{"formula": "monoclinic WSiGeO6", "sg": "P2, No. 3", "xc": "DFT-LDA", "density ρ [g/cm³]": 4.521, "average nearest-neighbor distance ⟨d_NN⟩ [Å]": 1.685, "a-axis length [Å]": 4.537, "cell parameter along the b axis [Å]": 6.412, "unit-cell parameter c [Å]": 5.164, "conventional-cell β [°]": 111.5}
{"formula": "cubic Sr2SnTiO6 (strontium tin titanium oxide)", "sg": "Fm-3m, No. 225", "xc": "r2SCAN meta-GGA", "density ρ [g/cm³]": 5.718, "average nearest-neighbor distance ⟨d_NN⟩ [Å]": 2.134, "a-axis length [Å]": 7.982, "shortest Sn nearest-neighbor distance [Å]": 2.039}